First-principles data

With DFT-r2SCAN, we obtain for the ordered Mg0.5Zn0.5Te (100) surface (space group Pnma) (t_film = 11.2 Å) an ionization energy of 5.79 eV.
Calculations on the (100) surface of UPd2Ge2 (space group I4/mmm) (8.2 Å film) with DFT (LDA) (remark: not the ground state) yield a work function of 4.34 eV.
Calculations on Pt3 Se10 Ti2 (space group C2/m) with r2SCAN+D3(BJ) yield a volume of 21.8 Å³/atom.
Calculations on Cs2 Fe1 H6 Na1 (space group P-3m1) with optPBE-vdW yield a density of states within about 0.2 eV of the Fermi level of 0.598 states/eV per atom, a spin polarisation near the Fermi level of -100 % and a largest spin moment on one atom of 1.085 μB.
Calculations on the (101) surface of ZrW4Mo5 (space group P4/mmm) (6.2 Å film) with DFT-r2SCAN yield a work function of 3.86 eV.
Calculations on a thin film exposing the (010) face of Ga1 Ni2 P1 (thickness: approx. 8 Å, indexing: ordered cell, substitution: Sb for outermost P) with HISS+SOC yield a calculated band gap of 0.00 eV.
Calculations on the (110) surface of InAlBi2 (space group I-42d) (7.0 Å film) with vdW-DF3-opt1 yield an electron affinity of 4.43 eV.
Calculations on the ordered Hf0.5Zr0.5Sb0.5As0.5 (11-20) surface (space group P-3m1) (t_film = 9.7 Å) with rev-vdW-DF2 yield a work function of 4.18 eV.
Calculations on the Al1 As1 Zr4 (101) surface (space group P4/mcc) (t_film = 8.4 Å) with DFT-HSE06 (remark: doubtful: it includes the strain energy of another functional's geometry) yield a surface energy of 1.88 J/m2.
Calculations on the C4 Hf2 Ta1 V1 (11-20) surface (space group R-3m) (t_film = 6.3 Å) with r2SCAN+SOC yield a work function of 3.56 eV.
Calculations on a neutral N-site vacancy (V_N) (site 1 of 8) in ordered In0.375Al0.625N (space group Cm) (supercell size: 48 atoms) with DFT-HSE06 yield a calculated widest gap near the Fermi level of 3.042 eV and a calculated gap between filled and empty levels of 0.000 eV.
With SG4, we obtain for neutral antisite Ru on the Ta sublattice (Ru_Ta) in Al4 Ru5 Ta1 (space group P4/mmm) (vs. pure elements, 40 atoms/cell) (remark: doubtful: it includes the strain energy of another functional's geometry) a defect formation energy of 2.24 eV.